According to AM05+SOC, cubic La₃YO (Pm3̄m) (at 1 gigapascals) has a density of states within about 0.2 eV of the Fermi level of 0.873 states/eV per atom.
At the TASK level, rhombohedral elemental antimony (R3̄m) (+2.25% [11̄00]/[0001] shear strain) shows a density of states within about 0.2 eV of the Fermi level of 0.034 states/eV per atom.
At the WC level, orthorhombic Hf₂CN (Pnnm) shows a density of states within about 0.2 eV of the Fermi level of 0.322 states/eV per atom.
At the MS2 level, trigonal YGa₃Al₂ (P3̄m1) shows a density of states within about 0.2 eV of the Fermi level of 0.202 states/eV per atom.
According to r2SCAN+SOC, trigonal TaMoS₃Te (P3m1) (-2% equibiaxial strain in (0001)) (remark: doubtful: a missing or small moment may come from starting with too little spin, or none) has a density of states within about 0.2 eV of the Fermi level of 0.692 states/eV per atom and a largest spin moment on one atom of 0.031 μB.
At the r²SCAN level, BaAgCuSi (R3m) shows a density of states within about 0.2 eV of the Fermi level of 0.376 states/eV per atom, a mean Fermi velocity of 6.323 10⁵ m/s, a Drude plasma energy (mean over directions) of 4.437 eV, a Drude plasma energy (in the basal plane) of 5.091 eV, a Drude plasma energy (along c) of 2.686 eV and a resistivity times mean free path, ρλ (mean over directions) of 18.52 10⁻¹⁶ Ω m².
According to r2SCAN-L, trigonal V₂Fe (P3̄m1) has a density of states within about 0.2 eV of the Fermi level of 0.532 states/eV per atom.
At the WC level, cubic MgSc₂Al (Fm3̄m) (using the MgY₂Al cell parameters) shows a density of states within about 0.2 eV of the Fermi level of 0.814 states/eV per atom and a mean Fermi velocity of 2.952 10⁵ m/s.
According to DFT-LDA, tetragonal Ta₂NbMo₃ (P4/mmm) has a density of states within about 0.2 eV of the Fermi level of 0.626 states/eV per atom.
According to r²SCAN, Y2LuAlO (P4/mmm) (at 10 GPa) has a density of states within about 0.2 eV of the Fermi level of 0.512 states/eV per atom.
According to GGA-PBEsol, orthorhombic TiPd (Pmma) (using the TiAg cell parameters) has a density of states within about 0.2 eV of the Fermi level of 1.122 states/eV per atom and a mean Fermi velocity of 3.085 10⁵ m/s.
At the GGA-PBEsol level, ScPd2In2 (P-3m1) shows a density of states within about 0.2 eV of the Fermi level of 0.361 states/eV per atom, a shear modulus (Hill average) of 45.41 GPa, a Young's modulus (Hill average) of 119.8 GPa, an elastic constant C11 of 165.1 GPa, an elastic constant C12 of 85.39 GPa and an elastic constant C13 of 64.56 GPa.
According to r²SCAN, cubic YTiIrZn (F4̄3m) has a density of states within about 0.2 eV of the Fermi level of 0.651 states/eV per atom, a mean Fermi velocity of 2.954 10⁵ m/s, a Drude plasma energy (mean over directions) of 3.050 eV and a resistivity times mean free path, ρλ (mean over directions) of 17.52 10⁻¹⁶ Ω m².
According to DFT-LDA, orthorhombic TiIrAl₄ (Cmmm) has a density of states within about 0.2 eV of the Fermi level of 0.707 states/eV per atom.
According to GGA-PBEsol, orthorhombic Ta₂WZrC₄ (Cmmm) (using the Ta₂WTiC₄ cell parameters) has a density of states within about 0.2 eV of the Fermi level of 0.282 states/eV per atom.
At the GGA-PBEsol level, monoclinic Mg₂AlGeP (P2₁/m) shows a density of states within about 0.2 eV of the Fermi level of 0.119 states/eV per atom, a shear modulus (Hill average) of 22.32 GPa, a Young's modulus (Hill average) of 59.63 GPa, a Poisson's ratio (Hill average) of 0.336, a longitudinal speed of sound in a polycrystal of 5.479 km/s and a transverse speed of sound in a polycrystal of 2.723 km/s.